First-principles data

With r2SCAN+D3(BJ), we obtain for an Al<sub>Si</sub> center in Sn<sub>3</sub>GeSi<sub>2</sub>N<sub>8</sub> (space group C2) (sublattice concentration 1/4) (remark: doubtful: the moment doesn't fit the electron count, so bands are partly filled on this k-mesh) a net spin magnetization integrated over the cell of 0.505 Bohr magnetons and a largest local spin magnetic moment μ<sub>spin</sub> of 0.136 Bohr magnetons.
Calculations on Ba substituting for Sr in SrIn2P2 (space group P63/mmc) (1 in 6) with PBE+D3(BJ) (remark: doubtful: it includes the strain energy of another functional's geometry) yield a substitution energy E<sub>sub</sub> of 0.15 eV.
Calculations on Si9Ge3N16 (space group P1) with PET-OMat-S (machine-learned potential) yield a volume per atom of 11.2 Å³/atom.
Calculations on the (010) surface of B5N2P3 (space group Imm2) (14.8 Å film) with DFT-LDA yield a work function Φ of 5.40 eV.